Calculated properties

- (101̄0)-oriented trigonal LaMgPd₂Ge₂ surface [P3̄m1, no. 164], top layer PdGe, then PdGe: r2SCAN work function 4.5 eV
- (100)-oriented tetragonal Ta₃Mo₃N₄ surface [P4mm, no. 99], top layer Ta₂MoN₂, then TaMo₂N₂: r2SCAN work function 3.9 eV
- (110)-oriented cubic La₅Ru₃Al₂ surface [I2₁3, no. 199], top layer half a plane of LaRu, then La: r2SCAN work function 2.6 eV
- (110)-oriented tetragonal LaPd₄Pt₂ surface [I4/mmm, no. 139], top layer Pd, then 2 Pt: r2SCAN work function 5.4 eV